Computed values

ωB97M-V/SMD//B3LYP-D4 run on aqueous cleavage of the Si-Si bond of Si(OH)F-Si on an edge of a ten-atom cage cut from silicon and capped with H, as on a (100) face (a cluster model of silicon) by acid hydrolysis with H3O⁺, plus 3 explicit H2O, etchant conc. 1 M, proceeding associatively (remark: this method missed its lab check; probably too high, as the hydronium must stay beside the bond) finished: relative electronic energy of intermediate 3 (bond cleaved, new group bound to the central atom) vs. separated reactants = 41.0 kJ mol⁻¹, 2-H-transfer TS4 electronic energy relative to the reactant asymptote = 48.2 kJ mol⁻¹, electronic energy of the post-reactive complex measured from the reactants at infinite separation = -112.7 kJ mol⁻¹